First-principles data

Q: What does HSE06 (partly with r2SCAN force constants) + T-matrix give for a F atom occupying a P lattice site in cubic BP (charge state +1, 1 unpaired electron, off-center F) (remark: not checked against measurements; leaves out scattering by the defect's spin or reorientation; from a small supercell, whose images affect the defect strongly)?
A: The phonon frequency at the scattering resonance is 4.1 THz.